Computed values

formula & symmetry & case & method & remark & result \\
\hline
LaPdSi & #198 & Ba-on-La substitution (Ba$_{\mathrm{La}}$), 25% Ba & PBEsol & doubtful: the average over energy may be far from the value at the Fermi level itself, and can even change the other way & density of states within about 0.4 eV of the Fermi level 0.570 states/eV per atom \\
ZrNiCuAl & #164 & - & PBEsol & - & density of states within about 0.4 eV of the Fermi level 0.542 states/eV per atom \\
TaW$_{3}$S$_{5}$Se$_{3}$ & #6 & - & GFN1-xTB (tight binding) & doubtful: the cell's symmetry or starting geometry may have kept it from a lower structure & density of states within about 0.4 eV of the Fermi level 0.335 states/eV per atom \\
Fe2CoSnN & P4/mmm & - & LDA & - & density of states within about 0.4 eV of the Fermi level 1.009 states/eV per atom; spin polarisation near the Fermi level -11.16 %; largest spin moment on one atom 1.316 μB \\
TiHfZr$_{7}$ & #187 & - & PBEsol & - & density of states within about 0.4 eV of the Fermi level 1.049 states/eV per atom; energy of mixing from TiZr8 and TiHf8 in the P6/mmm structure -16.00 meV/atom \\
Pd$_{8}$PtTe$_{6}$ & #8 & close pair & r2SCAN+SOC & - & density of states within about 0.4 eV of the Fermi level 0.534 states/eV per atom \\
Ti$_{4}$CP$_{2}$N & #164 & As-on-P substitution (As$_{\mathrm{P}}$), 1 in 8 & PBEsol & - & density of states within about 0.4 eV of the Fermi level 0.448 states/eV per atom \\
Mn2FeAs & F-43m & - & r2SCAN & - & density of states within about 0.4 eV of the Fermi level 0.645 states/eV per atom; spin polarisation near the Fermi level -11.95 %; largest spin moment on one atom 3.532 μB \\
Ta$_{2}$Co & #140 & - & BEEF-vdW & - & density of states within about 0.4 eV of the Fermi level 0.951 states/eV per atom \\
Cs2VBr6 & Fm-3m & Se substituting for Br, 1 in 24 & PBEsol & - & density of states within about 0.4 eV of the Fermi level 0.414 states/eV per atom; spin polarisation near the Fermi level 82.94 %; net spin moment of the cell 3 μB; largest spin moment on one atom 1.043 μB \\
Ba$_{4}$CuAu$_{2}$ & #12 & - & MS-PBEl & - & density of states within about 0.4 eV of the Fermi level 0.768 states/eV per atom \\
Si$_{4}$CGe$_{3}$ & #25 & Bi-on-Si substitution (Bi$_{\mathrm{Si}}$) (site 8 of 8), 12.5% Bi & r2SCAN & - & density of states within about 0.4 eV of the Fermi level 0.204 states/eV per atom \\
Mg$_{2}$La & #194 & Cd-on-Mg substitution (Cd$_{\mathrm{Mg}}$) (site 1 of 2), 1 in 24 & r2SCAN-L & - & density of states within about 0.4 eV of the Fermi level 1.059 states/eV per atom \\
TaNb2N3 & Imm2 & O substituting for N (site 4 of 4), 1 in 12 & PBEsol & - & density of states within about 0.4 eV of the Fermi level 0.129 states/eV per atom \\
MgTiTa & #129 & - & LDA & - & density of states within about 0.4 eV of the Fermi level 0.989 states/eV per atom \\
RuCu$_{3}$Al$_{4}$ & #123 & In-on-Al substitution (In$_{\mathrm{Al}}$), 1 in 16 & r2SCAN & - & density of states within about 0.4 eV of the Fermi level 0.329 states/eV per atom \\